First-principles data

At the MACE-MPA-0 (machine-learned potential) level, AlTiO₃ (space group Pnma) shows a softest optical mode frequency at q = 0 (negative if unstable) of 63.90 cm^-1.